| compound | space group | method | result |
|---|---|---|---|
| CaPtSn2 | P21/m | DFT (r2SCAN) | Pt-site V$_{zz}$ -9.64 ×10²¹ V/m²; quadrupole asymmetry parameter for platinum 0.08 |
| Sr$_5$Ge$_2$P | I4/mcm, tetragonal | DFT (r2SCAN) | heat of formation -0.80 eV per atom |
| Ni$_2$Pt | C2/m, monoclinic | DFT (r2SCAN) | Pt-site V$_{zz}$ -6.07 ×10²¹ V/m²; quadrupole asymmetry parameter for platinum 0.78 |
| Ti3VMn2 | P4/mmm | DFT (r2SCAN) | resistivity × MFP, worst axis 27.8 ×10⁻¹⁶ Ω m²; transport spin polarisation -15 % |